Computed values

monoclinic Hf<sub>2</sub>TiCu<sub>4</sub>Si<sub>4</sub> in C2/m, neutral titanium antisite on the copper site, 33-atom host supercell | r²SCAN | mean outward shift of the defect site's first shell of neighbours: 0.077 Å | largest shift of a host atom: 0.197 Å
Mg2Pb3S3Se2 in Cm, neutral S vacancy (site 1 of 3), 30-atom cell | r²SCAN | mean outward shift of the defect site's first shell of neighbours: 0.029 Å | largest shift of a host atom: 0.285 Å
hexagonal NbPdGe in P-62m, neutral niobium antisite on the palladium site, 27-atom host supercell | r²SCAN | mean outward shift of the defect site's first shell of neighbours: 0.107 Å | largest shift of a host atom: 0.160 Å
MgHf3Pd4 in P4/mmm, neutral Pd vacancy, 32-atom cell | r²SCAN | mean outward shift of the defect site's first shell of neighbours: -0.034 Å | largest shift of a host atom: 0.065 Å